Calculated properties

1. CdBeTe2 [Cm], at 300 K: r²SCAN+rVV10 median mean free path of heat carriers 110 nm, median speed of heat-carrying phonons 1.8 km s⁻¹, median heat-carrier lifetime 58 ps
2. betaI-Li2CoSiO4, 600 K: r²SCAN+U median mean free path of heat carriers 31 nm, median speed of heat-carrying phonons 3.5 km s⁻¹, median heat-carrier lifetime 8.0 ps
3. BiB3O6 [Pca21, No. 29], 600 K: r²SCAN median mean free path of heat carriers 3.0 nm, median speed of heat-carrying phonons 2.2 km s⁻¹, median heat-carrier lifetime 1.2 ps
4. Y3Cu3Sb4 [I-43d], at 300 K: r²SCAN median mean free path of heat carriers 26 nm, median speed of heat-carrying phonons 2.4 km s⁻¹, median heat-carrier lifetime 9.6 ps
5. AgCuAl2S4 [I-42m, No. 121], 600 K: r²SCAN median mean free path of heat carriers 6.4 nm, median speed of heat-carrying phonons 2.7 km s⁻¹, median heat-carrier lifetime 2.2 ps
6. InSbTe2 [R3m, No. 160], 300 K: r²SCAN+rVV10 median mean free path of heat carriers 4.6 nm, median speed of heat-carrying phonons 1.3 km s⁻¹, median heat-carrier lifetime 4.2 ps
7. filled skutterudite CeOs4P12, 300 K: r²SCAN median mean free path of heat carriers 150 nm, median speed of heat-carrying phonons 3.5 km s⁻¹, median heat-carrier lifetime 46 ps
8. Rb2MnO3 [Cmcm, No. 63], 300 K: r²SCAN+U median mean free path of heat carriers 4.0 nm, median speed of heat-carrying phonons 3.0 km s⁻¹, median heat-carrier lifetime 0.93 ps
9. LaUO2Cl2 [P4mm, No. 99], 300 K: r²SCAN+U median mean free path of heat carriers 8.9 nm, median speed of heat-carrying phonons 2.2 km s⁻¹, median heat-carrier lifetime 4.8 ps
10. MgFe2O4 [Cmcm], at 300 K: r²SCAN+U median mean free path of heat carriers 15 nm, median speed of heat-carrying phonons 4.3 km s⁻¹, median heat-carrier lifetime 2.8 ps
11. Ca2GaSbO6 [P21/c, No. 14], 600 K: r²SCAN median mean free path of heat carriers 13 nm, median speed of heat-carrying phonons 3.8 km s⁻¹, median heat-carrier lifetime 2.9 ps
12. SrInAs [Pnma, No. 62], 300 K: r²SCAN+rVV10 median mean free path of heat carriers 17 nm, median speed of heat-carrying phonons 2.0 km s⁻¹, median heat-carrier lifetime 7.5 ps